Calculated properties

| formula | symmetry | system | functional | result | experiment |
|---|---|---|---|---|---|
| B3 hafnium nitride | - | - | MS2 | formation enthalpy -1.52 eV atom⁻¹ | HfN (cubic, Fm-3m): formation enthalpy -369 kJ/mol (298 K) |
| tetragonal Nb2S5 | I4/mmm, tetragonal | under an applied pressure of 7.5 GPa | PW91 | electronic density of states near the Fermi level (within about 0.2 eV) 0.376 states/eV per atom | - |